Simulation summary

- HNMe2 adsorbed on Si(110), with one H on each top Si atom, coverage 0.80 × 10¹⁴ cm⁻², molecular state: r2SCAN+rVV10 net Bader charge on the adsorbate 0.02 e, vacuum level shift on adsorption -0.42 eV